First-principles data

Q: What does HSE06-D3(BJ)//r2SCAN+rVV10 give for the etch step (*N)SiF3 + HF(g) + NH3(g) → *NH + NH3(g) + SiF4(g) (HF breaking the last Si-N back bond, with NH3 as the proton's relay; once the site has reacted with 2 HF) on a-Si3N4 with 4.3 NH2/nm² and 4.3 NH/nm² (initial coordination shell of the reacting Si: 3 F at 1.58, 1.58 and 1.58 Å plus 1 N at 1.67 Å, scissile bond 1.67 Å, supercell area 1.16 nm²) (remark: not checked against measurements; one patch of a glass that a learned potential made; one site of one small amorphous model; the surface is metastable, as it has a lower form)?
A: The combined adsorption energy E_ads of both molecules in the pre-reaction complex (negative if favourable) is -1.27 eV.

Q: What does rev-vdW-DF2//r2SCAN+rVV10 give for the reaction O-H* + SiCl4 + NMe3 → O-SiCl3* + NMe3·HCl (first ligand exchange) on α-cristobalite SiO2(101) with a single-silanol density of 4.9 nm⁻² (1.63 nm² supercell) (remark: not checked against measurements)?
A: The E_ads of both molecules co-adsorbed before reaction, negative when bound is -1.31 eV, the E(separated products) − E(separated reactants) is -1.05 eV, the E(separated products) − E(separated reactants) at the best site found is -1.19 eV, the energy of reaction with all products still adsorbed, relative to the isolated reactants is -2.37 eV and the energy cost of releasing the product molecule from the surface into the gas phase is 1.33 eV.